formula, system, theory, remark, harmonic wavenumber [cm^-1], harmonic vibrational frequency with the defect's ¹¹B replaced by ¹⁰B [cm^-1]
low quartz (SiO₂), "B substituting for Si (BSi), charge -1, C2 symmetry, local vibrational mode: the 2nd highest of 2, in a phonon gap", r²SCAN, "its lab check passed, but had no case like this; may lie within the host's longitudinal optical band", 889, 918